| Crystal | Space group | Case | Theory | Remark | Result |
|---|---|---|---|---|---|
| wurtzite aluminum nitride | - | Pt-on-Al substitution, charge -1, spin 1, about Cs symmetry, nucleus: Pt with 4 N at 2.11 to 2.17 Å, part of the defect and with the most spin | r²SCAN on HSE06 geometries | - | net spin on the atom (in its Voronoi cell) 1.095 electrons |
| silicon-I | - | Cr in an interstitial position complexed with substitutional Zn, charge -1, spin 5/2, about C3v symmetry, nucleus: Si with 3 Si at 2.34 to 2.38 Å, 1 Zn at 2.45 Å and 1 Cr at 2.68 Å, 2.68 Å from the atom with the most spin, mean of 3 alike | DD-PBE0 on HSE06 geometries | - | net spin on the atom (in its Voronoi cell) 0.063 electrons |
| rutile (titanium dioxide) | - | vacancy on the O sublattice complexed with a Ga-on-Ti substitution, charge 0, spin 1/2, about C1 symmetry, nucleus: Ti with 6 O at 1.86 to 2.03 Å, 2.83 Å from the atom with the most spin | DD-PBE0 on HSE06 geometries | the defect's images may have set the spin's place | net spin on the atom (in its Voronoi cell) 0.110 electrons |
| ferroelectric orthorhombic hafnium oxide | - | vacancy on the O sublattice complexed with a Si-on-Hf substitution, charge -1, spin 1/2, on the O site with 3 Hf at a mean 2.10 Å, about C1 symmetry, nucleus: Hf with 7 O at 2.07 to 2.26 Å, 3.15 Å from the atom with the most spin | r²SCAN on HSE06 geometries | the electron may be partly the host's own | net spin on the atom (in its Voronoi cell) 0.049 electrons |
| hexagonal lanthanum oxide | P-3m1, trigonal | Y-on-La substitution complexed with an Al-on-La substitution, charge -1, spin 1/2, about Cs symmetry, nucleus: La with 7 O at 2.37 to 2.82 Å, 5.21 Å from the atom with the most spin | DD-PBE0 on HSE06 geometries | - | net spin on the atom (in its Voronoi cell) 0.061 electrons |
| zinc-blende SiGe | F-43m | Tc on Si's site, an ordered alloy, charge 0, spin 1/2, about D2d symmetry, nucleus: Si with 4 Ge at 2.40 to 2.41 Å, 3.93 Å from the atom with the most spin, mean of 8 alike | PBEsol on HSE06 geometries | another electronic state than HSE06's; not a gapped ground state in this method | net spin on the atom (in its Voronoi cell) 0.003 electrons |
| Si2N2O | Cmc21 | Co on Si's site, charge +1, spin 3, about C1 symmetry, nucleus: Si with 1 O at 1.63 Å and 3 N at 1.71 Å, 3.18 Å from the atom with the most spin | HSE06 | - | net spin on the atom (in its Voronoi cell) 0.010 electrons; net s spin on the atom (in its PAW sphere) 0.001 electrons; net p spin on the atom (in its PAW sphere) 0.004 electrons; net d spin on the atom (in its PAW sphere) 0.006 electrons |
| zinc-blende GaAs | F-43m | Ga on As's site next to Te on As's site, charge 0, spin 1/2, about Cs symmetry, nucleus: Ga with 4 As at 2.46 Å, 6.18 Å from the atom with the most spin | PBEsol on HSE06 geometries | - | net spin on the atom (in its Voronoi cell) 0.022 electrons |
| zinc-blende indium phosphide | - | H in an interstitial position complexed with an O-on-P substitution, charge +1, spin 1/2, about C3v symmetry, nucleus: In with 4 P at 2.55 to 2.56 Å, 6.19 Å from the atom with the most spin, mean of 3 alike | HSE06 | this charge is never the stable one | net spin on the atom (in its Voronoi cell) 0.015 electrons; net s spin on the atom (in its PAW sphere) 0.004 electrons; net p spin on the atom (in its PAW sphere) 0.009 electrons; net d spin on the atom (in its PAW sphere) 0.004 electrons |
| ordered Hf0.5Zr0.5O2 | Pc, monoclinic | N-on-O substitution complexed with a C-on-O substitution, polar orthorhombic phase, Hf and Zr in alternate (001) planes, charge 0, spin 1/2, on the O site with 2 Hf and 2 Zr at a mean 2.19 Å and the O site with 2 Hf and 2 Zr at a mean 2.19 Å, about C1 symmetry, nucleus: Hf with 6 O at 2.02 to 2.26 Å and 1 N at 2.56 Å, 3.6 Å from the atom with the most spin | DD-PBE0 on HSE06 geometries | - | net spin on the atom (in its Voronoi cell) 0.023 electrons |
| quartz (silica) | P3_221, trigonal | Ge-on-Si substitution complexed with a Ga-on-Si substitution, charge +1, spin 1, about C1 symmetry, nucleus: Si with 4 O at 1.58 to 1.70 Å, 3.57 Å from the atom with the most spin | PBEsol on HSE06 geometries | not a gapped ground state in this method | net spin on the atom (in its Voronoi cell) -0.010 electrons |
| α-germanium | - | substitutional S complexed with substitutional C, at the measured lattice, charge +1, spin 1/2, about C3v symmetry, nucleus: Ge with 4 Ge at 2.44 to 2.45 Å, 6.37 Å from the atom with the most spin, mean of 3 alike | DD-PBE0 on HSE06 geometries | - | net spin on the atom (in its Voronoi cell) 0.007 electrons |
| 4H-silicon carbide | P6_3mc, hexagonal | antisite Si on the C sublattice complexed with a N-on-C substitution, 4H polytype, charge 0, spin 1/2, on the hexagonal site of C and the quasi-cubic site of C, about Cs symmetry, nucleus: C with 4 Si at 1.88 to 1.89 Å, 5.26 Å from the atom with the most spin | r²SCAN on HSE06 geometries | this charge is never the stable one | net spin on the atom (in its Voronoi cell) 0.004 electrons |
| bixbyite indium oxide | Ia-3, cubic | F in an interstitial position complexed with a Zn-on-In substitution, charge -1, spin 1/2, on the In site with 6 O at a mean 2.18 Å, about C1 symmetry, nucleus: F with 2 In at 2.13 to 2.15 Å and 1 O at 2.34 Å, part of the defect, 2.34 Å from the atom with the most spin | HSE06 | - | net spin on the atom (in its Voronoi cell) 0.049 electrons; net s spin on the atom (in its PAW sphere) 0.001 electrons; net p spin on the atom (in its PAW sphere) 0.047 electrons |
| HfSiO4 | I41/amd | P on Si's site next to Ti on Hf's site, charge -3, spin 1, about C1 symmetry, nucleus: Si with 4 O at 1.65 to 1.74 Å and 1 P at 2.33 Å, 3.53 Å from the atom with the most spin | HSE06 | - | net spin on the atom (in its Voronoi cell) 0.005 electrons; net s spin on the atom (in its PAW sphere) 0.001 electrons; net p spin on the atom (in its PAW sphere) 0.002 electrons; net d spin on the atom (in its PAW sphere) 0.001 electrons |
| diamond (carbon) | - | substitutional Be, charge +1, spin 3/2, about Td symmetry, nucleus: C with 4 C at 1.51 to 1.55 Å, 2.53 Å from the atom with the most spin, mean of 12 alike | r²SCAN on HSE06 geometries | - | net spin on the atom (in its Voronoi cell) 0.024 electrons |